Ba3VO5 (I4/mcm, no. 140) was studied in r2SCAN+U, where its average partial charge on barium by Bader partitioning equals 1.55 e, its average partial charge on vanadium by Bader partitioning equals 2.02 e and its average partial charge on oxygen by Bader partitioning equals -1.33 e.

Within DFT (r2SCAN), V2B3 (Cmcm, no. 63) is found to have a V 3d orbital occupancy per atom of 3.9, a vanadium 3d band centre (filled states only, Fermi level at zero) of -3.01 eV, a B 2p orbital occupancy per atom of 2.6 and a boron 2p band centre (filled states only, Fermi level at zero) of -5.69 eV.

Within DFT (r2SCAN), La4PdO7 (C2/m) is found to have an elastic shear modulus of 56.7 GPa, a modulus of elasticity in tension of 148 GPa, a Poisson coefficient of 0.31, a mass per unit volume of 6.92 g/cm3, a bulk modulus of 119 GPa and a universal elastic anisotropy index of 1.1.

Within DFT (r2SCAN), Y8P3OSe4 (R-3m, no. 166) is found to have an EFG tensor eigenvalue V_zz for P of -0.72 ×10²¹ V/m², a P-site field-gradient asymmetry parameter of 0.88, an EFG tensor eigenvalue V_zz for O of 0.60 ×10²¹ V/m², an O-site field-gradient asymmetry parameter of 0.00, a modulus of the oxygen nuclear quadrupole coupling e²Qq/h of 0.371 MHz and a highest O NQR frequency of 0.111 MHz.

La7Bi2SbN2 (I4/mmm) was studied in r2SCAN+rVV10, where its orbital-resolved DOS at E_F for N 2p (eV⁻¹ per N atom) equals 0.075.

Zr9Co7In14 (Fm-3m) was studied in DFT (r2SCAN), where its cell volume per atom equals 19.5 Å³ per atom.

Cs2Pb2SeS2 (C2/m, no. 12) was studied in r2SCAN + SOC, where its valence-band spin splitting equals 0.00 meV, its valence-band spin-splitting coefficient α equals 0.00 eV Å, its conduction-band spin splitting Δ_c equals 0.00 meV and its k-linear conduction-band spin-splitting coefficient equals 0.00 eV Å.

Within r2SCAN+U, BaCeTi2O5 (P4/mmm) is found to have a modulus of the titanium nuclear quadrupole coupling e²Qq/h of 16.0 MHz and a highest Ti NQR frequency of 3.43 MHz.

Within DFT (r2SCAN), RhAsO4 (Cmmm) is found to have a volume-specific absorption cross-section σ_abs/V of a small sphere in H₂O (400–700 nm) of 5.1 μm²/μm³ and a volume-specific absorption cross-section σ_abs/V of a small sphere in H₂O (700–1350 nm) of 0.60 μm²/μm³.

Within r2SCAN + SOC, C10H12INO6S (P1, no. 1) is found to have a valence-band spin splitting of 0.00 meV and a conduction-band spin splitting Δ_c of 12 meV.

BiCu2Te2 (P63/mmc, no. 194) was studied in r2SCAN+rVV10, where its EFG tensor eigenvalue V_zz for Bi equals 43.0 ×10²¹ V/m², its Bi-site field-gradient asymmetry parameter equals 0.00, its modulus of the bismuth nuclear quadrupole coupling e²Qq/h equals 438 MHz, its highest Bi NQR frequency equals 73.1 MHz, its EFG tensor eigenvalue V_zz for Cu equals 1.89 ×10²¹ V/m² and its Cu-site field-gradient asymmetry parameter equals 0.00.

OsSi2 (osmium disilicide) (C2/m, no. 12) was studied in DFT (r2SCAN), where its imaginary part of the interband dielectric function at 0.5 eV equals 0.15, its imaginary part of the interband dielectric function at 0.75 eV equals 2.4, its imaginary part of the interband dielectric function at 1 eV equals 3.2, its imaginary part of the interband dielectric function at 1.25 eV equals 2.6, its imaginary part of the interband dielectric function at 1.5 eV equals 2.3 and its imaginary part of the interband dielectric function at 2 eV equals 2.5.

When Y2Co17 (P63/mmc) is measured, the saturation moment per atom is 1.41 μB (hexagonal). Within DFT (r2SCAN), Y2Co17 (P63/mmc, no. 194) is found to have a total magnetic moment per atom of 1.50 Bohr magnetons per atom.

Cs5HAt4 (I4, no. 79) was studied in r2SCAN+rVV10, where its average partial charge on cesium by Bader partitioning equals 0.79 e, its average partial charge on hydrogen by Bader partitioning equals -0.78 e and its average partial charge on astatine by Bader partitioning equals -0.79 e.

SrZr2F10 (C2/c, no. 15) was studied in hybrid DFT (HSE06), where its computed E_g equals 8.22 eV.

Mg30TiVO32 (P4/mmm, no. 123) was studied in r2SCAN+U, where its N_v at 300 K equals 6.4e+20 cm⁻³, its spacing between the uppermost valence band and the next one of like spin equals 0.04 eV and its energy distance to the opposite-spin VBM equals 1.00 eV.

Ba3O2 (I41md, no. 109) was studied in r2SCAN+rVV10, where its d_NN(Ba–O) equals 2.52 Å.

Within DFT (r2SCAN), trigonal chromium(III) sulfide is found to have an energy separation between the spin-up and spin-down valence band maxima of 0.05 eV and an opposite-spin conduction band edge above the CBM of 0.50 eV.

NiPtAl2 (Fm-3m) was studied in DFT (r2SCAN), where its Fermi-level density of states g(E_F) in the presence of SOC equals 0.37 per eV per atom and its cohesive energy with SOC equals 5.07 eV atom⁻¹.

BaHg3Sb (I4mm) was studied in r2SCAN+rVV10, where its volume-specific absorption cross-section σ_abs/V of a small sphere in H₂O (400–700 nm) equals 15 μm²/μm³ and its volume-specific absorption cross-section σ_abs/V of a small sphere in H₂O (700–1350 nm) equals 5.4 μm²/μm³.

OsOF4 (osmium oxide tetrafluoride) (P21/c, no. 14) was studied in r2SCAN+rVV10, where its Pugh's ratio B/G equals 1.69, its longitudinal sound velocity equals 2.43 km s⁻¹, its shear-wave speed c_s equals 1.40 km s⁻¹, its average sound speed v_avg equals 1.55 km s⁻¹, its θ_D equals 195 K and its κ_L,min equals 0.52 W m⁻¹ K⁻¹.

Within r2SCAN+U, PbCdNiO4 (Imma, no. 74) is found to have a spacing between the uppermost valence band and the next one of like spin of 0.27 eV.

K3Tl2GaBr6 (C2/m, no. 12) was studied in r2SCAN+rVV10, where its ΔH_f equals -1.36 eV atom⁻¹.

TlInCr2O8·2H2O (C2/m) was studied in DFT (r2SCAN), where its H 1s orbital occupancy per atom equals 0.3 and its H 1s-band center vs. VBM (occupied states) equals -7.73 eV.